r2SCAN ΔSCF on r2SCAN+rVV10 geometries predicts that an F atom (in a molecule with no bond to the surface; bonded to C; one of 3 alike) of intact adsorbed CF3COOH on α-cristobalite SiO2(101) slab with single (Q3) silanols at a coverage of 4.9 nm⁻² (coverage 0.61 per nm²) (remark: not checked against measurements) has a ΔBE(F 1s) vs. F bonded to C in CF3COOH(g) of -0.40 eV, an initial-state F 1s chemical shift referenced to C-bonded F in the free CF3COOH molecule of 0.22 eV and an electronic relaxation part of the fluorine 1s XPS shift, referenced to F attached to C in CF3COOH vapour of -0.62 eV.